Relaxed structures from a DFT study of the aqueous equilibrium [Ag(C3H4N2)(H2O)2]⁺ + C3H4N2 ⇌ [Ag(C3H4N2)2]⁺ + 2 H2O; ligand, in any protonation state: pyrazole

They can include metastable forms and fragments. Learned potentials proposed many of the starting structures.

A dissolved species (1 Ag, 6 C, 8 H and 4 N atoms, charge +1, singlet), relaxed in B3LYP-D4 in a continuum of water:
19
pbc="F F F"
Ag -0.004 -0.023 -0.006
C 0.654 -0.827 4.119
C 1.632 -1.683 3.628
C 1.564 -1.547 2.23
N 0.609 -0.667 1.896
N 0.07 -0.242 3.054
H 0.334 -0.593 5.132
H 2.302 -2.319 4.201
H 2.152 -2.035 1.455
C -0.557 1.673 -3.867
C -1.72 0.913 -3.857
C -1.712 0.256 -2.614
N -0.618 0.595 -1.917
N 0.069 1.455 -2.694
H -0.132 2.344 -4.612
H -2.47 0.843 -4.64
H -2.435 -0.438 -2.191
H -0.685 0.442 3.053
H 0.948 1.854 -2.37

A dissolved species (1 Ag, 6 C, 8 H and 4 N atoms, charge +1, singlet), relaxed in B3LYP-D4 in a continuum of water:
19
pbc="F F F"
Ag 0.003 0.006 0.004
C 2.116 -2.844 2.353
C 3.104 -2.661 1.392
C 2.567 -1.721 0.495
N 1.337 -1.357 0.886
N 1.082 -2.048 2.013
H 2.072 -3.47 3.241
H 4.077 -3.143 1.346
H 3.004 -1.292 -0.405
C -2.402 2.478 -2.485
C -2.835 3.001 -1.272
C -2.127 2.282 -0.294
N -1.32 1.382 -0.874
N -1.501 1.517 -2.202
H -2.664 2.715 -3.514
H -3.562 3.795 -1.117
H -2.16 2.367 0.79
H -0.986 0.93 -2.856
H 0.194 -1.936 2.499

A dissolved species with 12 outer waters (1 Ag, 6 C, 32 H, 4 N and 12 O atoms, charge +1, singlet), relaxed in B3LYP-D4 in a continuum of water:
55
pbc="F F F"
Ag 0.807 1.977 0.135
C 3.657 -0.045 2.558
C 4.565 0.431 1.617
C 3.781 1.14 0.691
N 2.489 1.093 1.049
N 2.434 0.374 2.184
H 3.793 -0.646 3.455
H 5.642 0.286 1.604
H 4.081 1.678 -0.207
C -2.448 3.248 -2.28
C -2.451 4.346 -1.423
C -1.398 4.102 -0.524
N -0.804 2.936 -0.819
N -1.45 2.436 -1.887
H -3.078 2.991 -3.129
H -3.118 5.204 -1.448
H -1.045 4.7 0.312
H -1.174 1.505 -2.256
H 1.515 0.18 2.629
O -1.577 2.159 2.734
H -1.102 1.3 2.884
H -2.063 2.325 3.556
O -0.835 -4.461 0.998
H -0.314 -4.779 1.751
H -0.744 -3.473 1.019
O 0.598 3.924 2.643
H 1.361 3.361 2.842
H -0.174 3.314 2.68
O -0.174 -0.143 3.043
H -0.383 -0.783 2.305
H -0.329 -0.624 3.87
O -3.472 1.544 0.809
H -3.62 2.338 0.273
H -2.792 1.808 1.474
O -2.617 -0.712 -0.54
H -2.898 0.138 -0.125
H -2.014 -0.47 -1.278
O 1.426 -3.384 -2.628
H 2.258 -3.736 -2.978
H 0.968 -4.152 -2.188
O -0.64 -0.144 -2.436
H -0.603 -0.765 -3.203
H 0.123 -0.41 -1.873
O -0.343 -2.113 -4.338
H 0.329 -2.614 -3.816
H 0.108 -1.863 -5.158
O -0.599 -1.743 0.948
H -1.384 -1.386 0.451
H 0.165 -1.576 0.345
O 1.377 -1.279 -0.906
H 1.543 -2.053 -1.5
H 2.236 -0.874 -0.715
O 0.056 -5.367 -1.419
H -0.239 -5.069 -0.52
H 0.565 -6.177 -1.264

A dissolved species with 12 outer waters (1 Ag, 6 C, 36 H, 4 N and 14 O atoms, charge +1, singlet), relaxed in B3LYP-D4 in a continuum of water:
61
pbc="F F F"
Ag -2.146 1.608 -0.579
C -2.409 1.379 3.661
C -2.32 2.765 3.572
C -2.258 3.031 2.194
N -2.305 1.885 1.5
N -2.403 0.894 2.405
H -2.473 0.71 4.517
H -2.305 3.481 4.39
H -2.18 3.984 1.674
C -0.921 1.255 -4.63
C -2.272 1.45 -4.904
C -2.875 1.597 -3.642
N -1.951 1.495 -2.675
N -0.773 1.293 -3.293
H -0.066 1.093 -5.283
H -2.752 1.483 -5.878
H -3.919 1.769 -3.387
O 1.041 0.677 -1.256
O -0.677 -1.383 -0.885
H -2.387 -0.098 2.104
H 0.078 1.143 -2.726
H 1.956 0.462 -0.956
H 0.463 -0.089 -1.022
H -1.237 -1.457 -0.075
H -1.254 -1.568 -1.661
O 3.626 3.253 -0.539
H 3.642 3.65 -1.423
H 2.679 3.273 -0.267
O 0.674 -1.445 2.482
H 0.801 -0.473 2.435
H 1.111 -1.82 1.684
O 1.001 2.865 0.301
H 0.868 2.094 -0.313
H 0.265 3.473 0.133
O 0.346 -5.045 1.069
H 0.478 -5.757 0.426
H 0.813 -4.259 0.686
O 3.785 -2.111 -1.209
H 3.819 -1.146 -1.012
H 3.679 -2.171 -2.17
O -2.253 -1.948 -3.09
H -2.637 -1.172 -3.528
H -1.739 -2.388 -3.785
O 1.016 1.343 2.575
H 0.502 1.741 3.294
H 0.926 1.956 1.804
O 1.458 -2.735 0.147
H 0.734 -2.309 -0.37
H 2.291 -2.565 -0.356
O 3.605 0.431 2.434
H 4.245 1.073 2.776
H 2.72 0.827 2.614
O -2.294 -4.39 1.468
H -1.354 -4.673 1.331
H -2.563 -4.805 2.301
O 3.644 0.478 -0.321
H 3.782 1.434 -0.515
H 3.644 0.426 0.666
O -1.868 -1.682 1.558
H -0.963 -1.651 1.966
H -2.13 -2.634 1.584
